Simulation summary

Compound, Case, Method, Shortest O–Ru bond length between adsorbate and surface [Å], O-C bond length of the adsorbed species [Å], C-H bond length of the adsorbed species [Å]
HCOO adsorbed on Ru(0001) precovered with 3.1 Me-amd per nm², "1.59 nm² cell, Me-amd: N,N'-dimethylacetamidinate", rev-vdW-DF2, 2.15, 1.26, 1.11